Computed values

Calculations on CH3CH(CH2)CH3 adsorbed on Al-terminated γ-TiAl(110) precovered with 4.4 Al(CH3) per nm² (in-plane cell area 1.37 nm²) with rev-vdW-DF2 yield a work function change on adsorption of 0.06 eV and a highest harmonic wavenumber of the adsorbate of 2999 cm-1.
Calculations on dicobalt hexacarbonyl tert-butylacetylene adsorbed on clean W(110) (molecular adsorption, coverage 0.67 nm⁻²) with r2SCAN+rVV10 (remark: partly dissociated, with a bond stretched by over 18%) yield a work function change on adsorption of -0.09 eV.
With r2SCAN+rVV10, we obtain for the HMDS molecule on a clean Ti(0001) surface (molecular adsorption, coverage 0.84 nm⁻²) (remark: the slab's magnetism is unchecked; the slab's magnetism is probably much exaggerated; at best metastable, as a reacted form is lower in r2SCAN+rVV10) a work function change on adsorption of -1.21 eV and a magnitude of the adsorbate's Hirshfeld spin moment of 0.89 μB.